1. InGa3TeSe3 (P3m1, No. 156), [1-100]–[11-20] shear strain: +2.4%: PBE+D3 (remark: doubtful: the gap is so narrow that the bands may be inverted) directional harmonic mean hole mass ⟨1/mh*⟩⁻¹ 0.093 m₀